formula & symmetry & system & functional & remark & result \\
\hline
surface reaction CH$_{3}$N(CH$_{3}$)CH$_{2}$C_ads → CH$_{3}$N(CH$_{3}$)CHC_ads + H_ads on NiAl(110), Al/Ni termination & - & - & optB88-vdW//rev-vdW-DF2 & the same calculation in rev-vdW-DF2 missed its lab check & energy barrier for the surface reaction from the adsorbed initial state 0.85 eV \\
S solute at the Σ9(114)[1$\bar{1}$0] STGB in fcc Ir & - & 1 solute atom per 1.25 nm² & GGA-PBEsol & the same calculation in r2SCAN missed its lab check & impurity segregation energy from substitutional solution in bulk iridium, energetically most favourable site (negative if bound) -1.69 eV \\
clean ($\bar{1}$11) surface of monoclinic HfO$_{2}$ & - & ordered monolayer of the alcohol C4H10O (R-OH → RO* + H*, R = butyl, H* on a surface anion), packing density 2.29 molecules/nm², 1 per supercell & optB88-vdW on rev-vdW-DF2 geometries & this kind of calculation missed its lab check; such changes were mostly too negative & coating-induced work function change Δφ from the vacuum level shift under flat-band conditions -0.70 eV \\
diffusion of the Al self-interstitial along the coincidence interface of CoAl(110) with Si-terminated 3C-SiC(111) & - & domain-matched at 8:11 surface unit cells, 12.4° twist, SiC carrying strains of 3.1% and -3.3% & r²SCAN & this method missed its lab check; an idealized interface; metastable, as the host can rebuild around the defect; the host has moments that may be an artifact; not relaxed in its magnetic state; the defect's lowest form includes an antisite, and might come apart; the interface was relaxed in a higher electronic state & defect segregation energy, E$_{seg}$, from the CoAl bulk to the boundary (negative for attraction) -5.13 eV \\
CuAl2 & I4/mcm & H trapped at a vacancy of Al, H next to 2 Al & r²SCAN & not checked against measurements & binding energy of interstitial hydrogen to the vacancy excluding ZPE (positive for attraction) 0.29 eV; ZPE-corrected binding energy of interstitial hydrogen to the vacancy (positive for attraction) 0.29 eV \\
amorphous SiO2 between Mo(110) electrodes with 1.8 more O per nm² & - & O atom (bonded to 2 Si at 1.62 to 1.66 Å with an angle of 123°; 3.6 Å into the amorphous SiO2 from the electrode's outer plane) in a stack & r²SCAN ΔSCF & atoms' shifts narrowly missed their lab check; one small model of the interface; the stack has a lower, rebuilt form; the oxide's binding energies are probably too high & O 1s core-level binding energy referenced to E$_{F}$ and calibrated against one experimental peak 531.94 eV \\
gas-phase reaction AlH3(NHMe2) → AlH3 + HNMe2 & - & - & CCSD(T)//PBE0-D3(BJ) & - & reaction enthalpy for bond cleavage at 298 K 136.2 kJ/mol \\
clean (110) facet of W & - & reaction W(CO)6 → W(CO)5* + CO*, 1.13 nm² surface unit cell & optB88-vdW//r²SCAN+rVV10 & r2SCAN+rVV10 missed its lab check on barriers; a lower path may exist; other bonds change too; the adsorbed molecule has a nearly broken bond & transition-state energy relative to the adsorbed state 0.18 eV \\
reaction Ru(CH2CHCHCH2)(PhEt)* → Ru(CH2CHCHCH2)* + PhEt* on Ru(0001) precovered with 10.1 H per nm² & - & 1.59 nm² cell, PhEt: ethylbenzene & rev-vdW-DF2 & this method missed its lab check on clean surfaces' barriers; the barrier may be far too high, as the path may not begin at the reactant's lowest pose; the search may have missed a lower arrangement of the layer & energy barrier for the surface reaction from the adsorbed initial state 0.46 eV; transition-state energy referenced to the vapor-phase reactant -2.38 eV \\
polar orthorhombic (Pca21) ZrO2 with Sn on 18.8% of the cation sites & - & stress-free, one quasi-random Zr26Sn6O64 cell & r²SCAN+rVV10 & - & one third of the trace of the static dielectric tensor at fixed strain 25.0; long-axis (a) static dielectric constant, strain-clamped 19.5; κ along b (static, fixed strain) 25.9; polar-axis (c) static dielectric constant, strain-clamped 29.5 \\
gaseous AsCl2(NHMe) & - & name: dichloro(methylamino)arsine & B2GP-PLYP-D3(BJ)//ωB97X-D3(BJ) & not checked against measurements & vertical IP 9.80 eV; adiabatic electron affinity EA_ad 1.41 eV; E(neutral) − E(anion) at the anion's equilibrium geometry 2.88 eV \\
GaN & P63mc & wurtzite structure, in shear on (10-10) along [0001], other stresses relaxed & r²SCAN & - & deformation energy (1.4% strain in shear) 0.7 meV atom⁻¹; deformation energy (3.5% strain in shear) 4.2 meV atom⁻¹; deformation energy (7% strain in shear) 16.8 meV atom⁻¹; deformation energy (10.5% strain in shear) 37.9 meV atom⁻¹; deformation energy (14% strain in shear) 67.2 meV atom⁻¹; deformation energy (17.5% strain in shear) 104.6 meV atom⁻¹ \\
InGaZnO$_{4}$ (amorphous, 6.9 surface OH per nm²) & - & Mg atom (in HMgO; bonded to O, and to 3 O of the surface) of the adsorbed product of the step O-Mg(C5H5)* + H2O → O-Mg(OH)* + CpH (earlier: MgCp2 binds at O-H and loses Cp as CpH), adsorbed at a surface density of 0.86 × 10¹⁴ per cm² & PBEsol ΔSCF on r²SCAN+rVV10 geometries & its lab check passed, but had no case like this; one small patch, and a learned potential made the glass; the surface is metastable, as it has a lower form; its calibration, in a metal, may not carry over; the product may have lower forms & magnesium 2p3/2 ionisation energy referred to the adsorbate-free surface's vacuum level after calibration against a single measured line 55.45 eV \\
Al(N(CH3)2)F adsorbed on Al-terminated γ-TiAl(110) & - & - & r²SCAN+rVV10//rev-vdW-DF2 & the same calculation in rev-vdW-DF2 missed its lab check; the slab's lower magnetic state isn't used & formation energy referenced to solid Al and gas-phase CH$_{4}$, NH$_{3}$, HF and H$_{2}$ -1.49 eV \\
amorphous Si$_{3}$N$_{4}$ with 4.3 NH$_{2}$ and 4.3 NH per 100 Å² of surface & - & reaction RuCpEt(CO)2 → RuC9H10O2* (in which the surface's Si-N bond parts; RuCpEt(CO)2 = dicarbonyl(cyclopentadienyl)(ethyl)ruthenium), surface cell area 1.16 nm², p = 10 Pa & transition-state theory on optB88-vdW//r²SCAN+rVV10 & r2SCAN+rVV10 missed its lab check on sticking probabilities; its edge-sharing tetrahedra may be unusually reactive; one patch of a glass that a learned potential made; the product can fall back, so it assumes a further step that takes 1 s; the slab has a lower form & log10 of the site-normalized net reaction rate in s⁻¹ at 150 °C, with competing channels neglected -6.3; log10 of the site-normalized net reaction rate in s⁻¹ at 250 °C, with competing channels neglected -7.6; log10 of the site-normalized net reaction rate in s⁻¹ at 350 °C, with competing channels neglected -8.8; log10 of the site-normalized net reaction rate in s⁻¹ at 450 °C, with competing channels neglected -9.7 \\
WCl$_{3}$(OH) → WCl$_{3}$ + OH (gas phase) & - & - & r²SCAN-D4//ωB97X-D3(BJ) & not checked against measurements & ΔE$_{diss}$(0 K) 4.23 eV \\
2H-aluminum nitride & - & Sr-for-Al substitution (Sr$_{\mathrm{Al}}$), charge -1, atom: Al with 4 N at 1.82 to 1.92 Å, 3.2 Å from the defect & r²SCAN ΔSCF & such values missed their lab check, which had only other elements & Al 2p XPS chemical shift relative to the defect-free host -0.69 eV; Al 2p initial-state CLS vs. defect-free bulk -0.66 eV; final-state relaxation contribution to the Al 2p BE shift from the perfect-lattice value -0.03 eV \\
alpha-Ga2O3 & R-3c & interstitial Cr & r²SCAN with HSE06 band edges & a lower state may be missing; an unsure finite-size correction & zero-phonon transition energy for hole capture by the q = +2 defect 3.70 eV; relaxation energy for hole capture in charge state +2 1.12 eV; avg. phonon energy (h⁺ capture at q = +2) 63 meV; lower bound to the Huang-Rhys S factor for hole capture at a centre in charge state +2 17.8; classical hole capture barrier (q = +2) 1.49 eV; PL FWHM (300 K, hole capture, initial charge +2) 0.68 eV \\
α-cristobalite SiO$_{2}$ (101) with silanol number α$_{OH}$ = 4.9 nm⁻² (single silanols) & - & intact adsorbed SiPh(OMe)3, adsorbed at a surface density of 0.61 × 10¹⁴ per cm² & r²SCAN on r²SCAN+rVV10 geometries & - & vacuum level with the adsorbate relative to that of the adsorbate-free surface -1.03 eV \\
amorphous 2:3:1 indium-gallium-zinc oxide & - & In atom (neighbours O at 2.06, 2.09, 2.10, 2.32 and 2.41 Å; nearest metal Ga at 3.03 Å; 2.15 Å from the defect) at an O vacancy (charge +1; the missing O was bonded to 3 In; nearest metals In at 2.0 Å, In at 2.1 Å, In at 2.5 Å, Zn at 3.4 Å and Ga at 3.5 Å) & HSE06 on r²SCAN geometries & not checked against measurements; a learned potential made the glass; this method's Ga and In couplings were 30 to 70% too small in two measured radicals; the isotropic part lacks core polarization; this form is never the stable one in HSE06 & ¹¹⁵In hyperfine tensor average (A$_{xx}$ + A$_{yy}$ + A$_{zz}$)/3 964 MHz; ¹¹⁵In hyperfine interaction along the principal axis of weakest coupling 930 MHz; principal ¹¹⁵In hyperfine coupling constant of intermediate magnitude 935 MHz; ¹¹⁵In hyperfine interaction along the principal axis of strongest coupling 1028 MHz \\
loss of one H atom from adsorbed CHCHCHCHCC to the Mo(111) surface, leaving CCHCHCHCC* and H* & - & - & r²SCAN+rVV10//rev-vdW-DF2 & the same calculation in rev-vdW-DF2 missed its lab check & energy barrier for the surface reaction from the adsorbed initial state 0.19 eV \\
Al in place of Hf paired with a vacancy of O at the 180° domain wall on (010) in polar orthorhombic (Pca21) HfO2 & - & with the tetragonal pattern reversed and the polar layers in register, which is locally Pbca, charge +1, defect at (0, 0, 0) and (0.25, -0.25, -0.25) of the non-polar parent's cell, 3-fold O site, one defect per 53 Å² of wall & r²SCAN on r²SCAN+rVV10 geometries & not checked against measurements; uncorrected for its images' field, which can attract the wall & defect–domain-wall binding energy (positive = attractive) -0.023 eV; absolute difference in defect energy between the two domains 0.343 eV \\
amorphous 1:1:4 indium-gallium-zinc oxide & - & O atom (bonded to 4 Zn; 2.95 Å from the defect) at interstitial H (charge -1; as a hydroxyl; nearest metals Zn at 2.5 Å, Zn at 2.5 Å, Zn at 2.5 Å, Zn at 2.6 Å and Zn at 3.1 Å) & r²SCAN & not checked against measurements; a learned potential made the glass; metals trap two of the electrons, and in HSE06 such forms are almost never as stable as charge +1; without the cell's charged background, about 0.2 eV higher per unit of positive charge; with the core hole its sign may differ & O 1s binding energy shift without final-state effects, relative to the O average in the defect-free film 0.22 eV; ΔE$_{B}$(O 1s, initial state) with respect to the same site in the defect-free cell -0.19 eV \\
rhombohedral YOF & R-3m & interstitial Si & r²SCAN with HSE06 band edges & a lower state may be missing & zero-phonon transition energy for hole capture by the q = -2 defect 4.75 eV; relaxation energy for hole capture in charge state -2 0.98 eV; avg. phonon energy (h⁺ capture at q = -2) 54 meV; lower bound to the Huang-Rhys S factor for hole capture at a centre in charge state -2 18.2; classical hole capture barrier (q = -2) 3.65 eV; PL FWHM (300 K, hole capture, initial charge -2) 0.61 eV \\
amorphous In-Ga-Zn oxide (In:Ga:Zn = 2:1:2) & - & O atom (bonded to 2 In, 1 Ga and 1 Zn; to 3 In and 1 Zn without the defect; 2.96 Å from the defect) at interstitial H (charge -1; as a hydroxyl; nearest metals Zn at 2.4 Å, Ga at 2.5 Å, Ga at 2.6 Å, In at 2.8 Å and Ga at 2.8 Å) & HSE06 on r²SCAN geometries & such values missed their lab check; a learned potential made the glass; the structure isn't a minimum in HSE06; it may ionize in a larger cell; metals trap two of the electrons, and in HSE06 such forms are almost never as stable as charge +1; includes a lasting rearrangement of the glass & ¹⁷O NMR quadrupolar coupling parameter C_Q 2.66 MHz \\
In-substituted AlN in the layered hexagonal phase, kept flat, with In at 4.17% cation-site occupancy & - & unstressed, disorder represented by a single Al$_{46}$In$_{2}$N$_{48}$ quasirandom cell & r²SCAN & not checked against measurements & a-axis lattice parameter 3.309 Å; cell length c 4.191 Å \\
an intermediate of the gas-phase insertion AlH(CH3)2 + SiCl2 → Al(SiHCl2)(CH3)2 & - & singlet, with both the old and the new bonds, off the path & r²SCAN-D4//ωB97X-D3(BJ) & not checked against measurements & enthalpy change from the free reactants at 298 K -137.7 kJ/mol \\
uncovered (111) face of rhodium & - & Si atom (bonded to 4 O) of intact adsorbed Si(OEt)4, adsorbed at a surface density of 1.01 × 10¹⁴ per cm² & RPBE ΔSCF on r²SCAN+rVV10 geometries & its lab check passed, but had no case like this; the hole is probably overscreened in this small cell & Si 2p3/2 core-level binding energy relative to E$_{F}$ (calibrated against one experimental peak) 103.06 eV \\
silicon-I & - & substitutional C atom adjacent to a substitutional Sb atom (C$_{\mathrm{Si}}$–Sb$_{\mathrm{Si}}$), defect charge 0, point group C3v & HSE06 at r²SCAN's lattice & - & C–Si separation averaged over 3 neighbours of the defect's carbon atom (64-site supercell, single-k-point sampling) 1.956 Å \\
GaP & F-43m & intrinsic stacking fault on (111) & r²SCAN & - & fault energy per unit area 47.0 mJ/m²; unrelaxed fault energy 48.8 mJ/m² \\
CH$_{3}$CHO adsorbate on CoSi$_{2}$(111), Si-terminated & - & - & detailed balance with unit sticking on optB88-vdW//rev-vdW-DF2 & the same calculation in rev-vdW-DF2 missed its lab check on binding energies & log10 of the desorption rate constant in s⁻¹ at 200 °C 7.4; log10 of the desorption rate constant in s⁻¹ at 300 °C 9.2; log10 of the desorption rate constant in s⁻¹ at 400 °C 10.5 \\
gaseous PO & - & name: phosphorus monoxide & ωB97M-V without VV10//ωB97X-D3(BJ) & not checked against measurements & mean electronic polarisability at zero frequency 4.10 Å3 \\